Computed values

Compound & Space group & Case & Method & Result \\
\hline
rhombohedral MnGeTe3 & R-3, No. 148 & nanosheet, 1-layer slab & hybrid DFT (HSE06) & calculated E_g 0.00 eV \\
tetragonal HgInCl & I4/mmm, No. 139 & substitutional Pb on the In site, substitution level 1/10 & hybrid DFT (HSE06) & mean density of states in a window of roughly ±0.4 eV centred on E_F 0.162 states/eV per atom \\